Computed values

Q: What does r2SCAN give for an O atom (bonded to 2 In and 1 Ga; 3.96 Å from the defect) at an O vacancy (charge +2; the missing O was bonded to 1 In, 1 Ga and 1 Zn; nearest metals Zn at 2.2 Å, Ga at 3.0 Å, Zn at 3.4 Å, In at 3.4 Å and Zn at 3.4 Å) in low-density a-InGaZnO₄ (ρ = 5.24 g/cm³) (remark: such values missed their lab check; a learned potential made the glass; the structure isn't a minimum in HSE06; includes a lasting rearrangement of the glass)?
A: The electric quadrupole coupling constant C_Q of the O-17 nucleus is 5.18 MHz and the quadrupolar asymmetry is 0.53.